Computed values

Compound, Space group, System, Method, Result, measured
RbAuBr3Cl, C2, -, r²SCAN+rVV10, density 4.95 g/cm³; energy above competing phases -4 meV/atom; cohesive energy 2.68 eV/atom, RbAuBr3Cl (phase not stated): density 4.7 g/cm³ (pycnometry)
MgSn(BO3)2, R-3, -, PBE, density 4.35 g/cm³; cohesive energy 5.87 eV/atom, -
monoclinic LiMnSi2O6, P21/c, -, r²SCAN+U, density 3.46 g/cm³; energy above competing phases 14 meV/atom, -
CsLiMnSe2, I-4m2, -, r²SCAN+rVV10, density 4.45 g/cm³; cohesive energy 3.59 eV/atom, -
cubic V6OsSi, Pm-3, -, r2SCAN, density 8.28 g/cm³; energy above competing phases 28 meV/atom; cohesive energy 5.54 eV/atom; states at Fermi level 0.72 per eV per atom, -
rock-salt CsH, Fm-3m, no spin, r²SCAN+rVV10, density 3.58 g/cm³; cohesive energy 1.85 eV/atom, "CsH (Fm-3m): cohesive energy 82 kcal/mol (atomization energy per formula unit); CsH (rock salt, Fm-3m): density 3.42 g/cm³ (direct determination)"
infinite-layer SrCuO2, P4/mmm, -, r²SCAN+rVV10, density 5.85 g/cm³; energy above competing phases -6 meV/atom; cohesive energy 4.93 eV/atom, "SrCuO2 (Cmcm): density 5.32 g/cm³ (single crystal, X-ray density)"
orthorhombic Co9H, Immm, -, r2SCAN, density 8.83 g/cm³; cohesive energy 4.45 eV/atom; states at Fermi level 0.61 per eV per atom, -
monoclinic Ca3Tb7Ga2Si4, C2, -, r2SCAN, density 5.94 g/cm³; energy above competing phases 56 meV/atom; states at Fermi level 0.16 per eV per atom, -
tetragonal Hf2ZrAu, P42/mmc, -, r2SCAN, density 13.14 g/cm³; energy above competing phases 33 meV/atom; cohesive energy 5.78 eV/atom; states at Fermi level 0.89 per eV per atom, -
orthorhombic Y4Cu7Be2Si7, Pmm2, -, PBE, density 5.45 g/cm³; cohesive energy 4.58 eV/atom; states at Fermi level 0.28 per eV per atom, -
tetragonal SrLaMn2O5, P4/mmm, -, r²SCAN+U, density 5.74 g/cm³; energy above competing phases 8 meV/atom; states at Fermi level 0.08 per eV per atom, -